Simulation summary

At the PBE+D3(BJ) level, monoclinic ordered Hf₀.₇₅Ti₀.₂₅Te₂ (space group P2/m) (biaxial ε_∥ = -1.5%, (001) plane) shows an a-axis length of 6.560 Å, a cell length b of 3.778 Å, a unit-cell parameter c of 13.05 Å, a ρ of 8.235 g/cm3, a mean nearest-neighbor separation of 2.818 Å and a shortest bond length from Ti to its first coordination sphere of 2.772 Å.
According to r2SCAN, In2GaAl2Sb5 (space group Cm) has an a-axis length of 14.81 Å, a cell length b of 4.467 Å, a unit-cell parameter c of 10.95 Å, a ρ of 5.065 g/cm3, a mean nearest-neighbor separation of 2.701 Å and a conventional unit cell angle β of 119.5 degrees.